Formula; Symmetry; Method; Result
PdPt3S8; R-3m; HSE06 hybrid DFT; "calculated E_g (direct) 1.27 eV; calculated band gap including spin-orbit coupling 0.99 eV; calculated SOC-corrected minimum direct gap 1.25 eV"
C16H18OS; P-1; r²SCAN+rVV10 shifted to the HSE06 gap; "static index of refraction (electronic only) 1.76; clamped-ion dielectric permittivity ε(∞) 3.10; index of refraction n for 589 nm light 1.79; double refraction at long wavelengths 0.150; optical birefringence at 589 nm 0.168; Abbe number V_d 31"
Y2AlGe2; P4/mbm; r2SCAN meta-GGA; "L* 79; a* coordinate in CIELAB color space 1; b* value -1; CIELAB chroma 1"
Ni7Pt4; P-1; r2SCAN meta-GGA; "shortest Ni–Pt distance 2.53 Å; Ni–Ni nearest-neighbor distance 2.54 Å"